Within r²SCAN, orthorhombic Ir₅MnNb₂ (space group Amm2) is found to have a mean Bader charge on niobium atoms of 1.55 e, a mean Bader charge on manganese atoms of 0.72 e and a mean Bader charge on iridium atoms of -0.77 e.